gaseous Mg(EtCp)2, name: bis(ethylcyclopentadienyl)magnesium / binary-encounter-Bethe (BEB) theory on G0W0 levels//ωB97X-D3(BJ) (remark: not checked against measurements) / total electron-impact ionization cross section at 8 eV 0.0247 Å² / total electron-impact ionization cross section at 10 eV 1.44 Å² / total electron-impact ionization cross section at 12 eV 3.09 Å² / total electron-impact ionization cross section at 15 eV 7.38 Å² / total electron-impact ionization cross section at 20 eV 15.8 Å² / total electron-impact ionization cross section at 30 eV 27.9 Å²
gaseous AlHPh, name: hydrido(phenyl)aluminium / binary-encounter-Bethe (BEB) theory on G0W0 levels//ωB97X-D3(BJ) (remark: not checked against measurements) / total electron-impact ionization cross section at 8 eV 0.0568 Å² / total electron-impact ionization cross section at 10 eV 0.692 Å² / total electron-impact ionization cross section at 12 eV 1.93 Å² / total electron-impact ionization cross section at 15 eV 4.30 Å² / total electron-impact ionization cross section at 20 eV 8.41 Å² / total electron-impact ionization cross section at 30 eV 13.9 Å²
gaseous Co(CO)2(NO)(NH3), name: amminedicarbonyl(nitrosyl)cobalt / binary-encounter-Bethe (BEB) theory on G0W0 levels//ωB97X-D3(BJ) (remark: not checked against measurements; spin-contaminated) / total electron-impact ionization cross section at 8 eV 0.0805 Å² / total electron-impact ionization cross section at 10 eV 0.680 Å² / total electron-impact ionization cross section at 12 eV 1.36 Å² / total electron-impact ionization cross section at 15 eV 2.38 Å² / total electron-impact ionization cross section at 20 eV 5.18 Å² / total electron-impact ionization cross section at 30 eV 10.1 Å²
gaseous GaCpMe, name: (cyclopentadienyl)(methyl)gallium / binary-encounter-Bethe (BEB) theory on G0W0 levels//ωB97X-D3(BJ) (remark: not checked against measurements) / total electron-impact ionization cross section at 8 eV 0.168 Å² / total electron-impact ionization cross section at 10 eV 0.986 Å² / total electron-impact ionization cross section at 12 eV 2.09 Å² / total electron-impact ionization cross section at 15 eV 4.25 Å² / total electron-impact ionization cross section at 20 eV 8.38 Å² / total electron-impact ionization cross section at 30 eV 14.1 Å²
gaseous IrCp(C2Me2)(CO), name: (2-butyne)(carbonyl)(cyclopentadienyl)iridium / binary-encounter-Bethe (BEB) theory on G0W0 levels//ωB97X-D3(BJ) (remark: not checked against measurements) / total electron-impact ionization cross section at 8 eV 0.233 Å² / total electron-impact ionization cross section at 10 eV 1.62 Å² / total electron-impact ionization cross section at 12 eV 3.61 Å² / total electron-impact ionization cross section at 15 eV 7.04 Å² / total electron-impact ionization cross section at 20 eV 14.2 Å² / total electron-impact ionization cross section at 30 eV 24.3 Å²
gaseous HfCp2Cl, name: chlorobis(cyclopentadienyl)hafnium / binary-encounter-Bethe (BEB) theory on G0W0 levels//ωB97X-D3(BJ) (remark: not checked against measurements) / total electron-impact ionization cross section at 8 eV 0.558 Å² / total electron-impact ionization cross section at 10 eV 1.52 Å² / total electron-impact ionization cross section at 12 eV 3.57 Å² / total electron-impact ionization cross section at 15 eV 7.62 Å² / total electron-impact ionization cross section at 20 eV 14.7 Å² / total electron-impact ionization cross section at 30 eV 24.5 Å²
gaseous MoCp(NH2)2, name: diamido(cyclopentadienyl)molybdenum / binary-encounter-Bethe (BEB) theory on G0W0 levels//ωB97X-D3(BJ) (remark: not checked against measurements; a ground state's spin is unsure) / total electron-impact ionization cross section at 8 eV 0.359 Å² / total electron-impact ionization cross section at 10 eV 1.51 Å² / total electron-impact ionization cross section at 12 eV 3.29 Å² / total electron-impact ionization cross section at 15 eV 6.31 Å² / total electron-impact ionization cross section at 20 eV 11.6 Å² / total electron-impact ionization cross section at 30 eV 18.7 Å²
gaseous Al(NEtMe2), name: (ethyldimethylamine)aluminium / binary-encounter-Bethe (BEB) theory on G0W0 levels//ωB97X-D3(BJ) (remark: not checked against measurements) / total electron-impact ionization cross section at 8 eV 2.48 Å² / total electron-impact ionization cross section at 10 eV 3.98 Å² / total electron-impact ionization cross section at 12 eV 5.21 Å² / total electron-impact ionization cross section at 15 eV 7.11 Å² / total electron-impact ionization cross section at 20 eV 10.8 Å² / total electron-impact ionization cross section at 30 eV 15.8 Å²
gaseous Ge(NHMe)(NEtMe), name: (ethylmethylamido)(methylamido)germanium / binary-encounter-Bethe (BEB) theory on Hartree-Fock orbitals with an ωB97M-V threshold (remark: not checked against measurements) / total electron-impact ionization cross section at 8 eV 0.0128 Å² / total electron-impact ionization cross section at 10 eV 0.578 Å² / total electron-impact ionization cross section at 12 eV 1.54 Å² / total electron-impact ionization cross section at 15 eV 3.25 Å²
gaseous VEt3(OH), name: triethyl(hydroxo)vanadium / binary-encounter-Bethe (BEB) theory on G0W0 levels//ωB97X-D3(BJ) (remark: not checked against measurements) / total electron-impact ionization cross section at 8 eV 0.0128 Å² / total electron-impact ionization cross section at 10 eV 0.357 Å² / total electron-impact ionization cross section at 12 eV 1.20 Å² / total electron-impact ionization cross section at 15 eV 3.87 Å² / total electron-impact ionization cross section at 20 eV 9.56 Å² / total electron-impact ionization cross section at 30 eV 17.7 Å²
gaseous Hf(NMe2), name: (dimethylamido)hafnium / binary-encounter-Bethe (BEB) theory on Hartree-Fock orbitals with an ωB97M-V threshold (remark: not checked against measurements) / total electron-impact ionization cross section at 8 eV 1.40 Å²
gaseous BaH, name: barium monohydride / binary-encounter-Bethe (BEB) theory on G0W0 levels//ωB97X-D3(BJ) (remark: not checked against measurements; too low, as an outer core shell is left out) / total electron-impact ionization cross section at 8 eV 3.21 Å² / total electron-impact ionization cross section at 10 eV 5.22 Å² / total electron-impact ionization cross section at 12 eV 6.64 Å² / total electron-impact ionization cross section at 15 eV 7.95 Å² / total electron-impact ionization cross section at 20 eV 8.92 Å² / total electron-impact ionization cross section at 30 eV 9.11 Å²
gaseous Mo(vtms)(CO)4, name: tetracarbonyl(vinyltrimethylsilane)molybdenum / binary-encounter-Bethe (BEB) theory on Hartree-Fock orbitals with an ωB97M-V threshold (remark: not checked against measurements; a structure keeps a stray imaginary mode) / total electron-impact ionization cross section at 8 eV 0.121 Å² / total electron-impact ionization cross section at 10 eV 1.07 Å² / total electron-impact ionization cross section at 12 eV 2.17 Å² / total electron-impact ionization cross section at 15 eV 4.30 Å² / total electron-impact ionization cross section at 20 eV 9.98 Å² / total electron-impact ionization cross section at 30 eV 19.9 Å²
gaseous Cu(nacnac)(SMe2), name: (dimethyl sulfide)(N,N'-dimethyl-2,4-pentanediiminato)copper / binary-encounter-Bethe (BEB) theory on G0W0 levels//ωB97X-D3(BJ) (remark: not checked against measurements) / total electron-impact ionization cross section at 8 eV 0.658 Å² / total electron-impact ionization cross section at 10 eV 1.85 Å² / total electron-impact ionization cross section at 12 eV 3.46 Å² / total electron-impact ionization cross section at 15 eV 7.01 Å² / total electron-impact ionization cross section at 20 eV 15.1 Å² / total electron-impact ionization cross section at 30 eV 26.8 Å²
gaseous Fe(allyl)2, name: bis(allyl)iron / binary-encounter-Bethe (BEB) theory on Hartree-Fock orbitals with an ωB97M-V threshold (remark: not checked against measurements) / total electron-impact ionization cross section at 8 eV 0.0451 Å² / total electron-impact ionization cross section at 10 eV 0.635 Å²